Q: What does TASK give for SrO (P63/mmc) (+1% biaxial strain in the (11-20) plane)?
A: The median photon energy hν for optical transitions is 10.57 eV.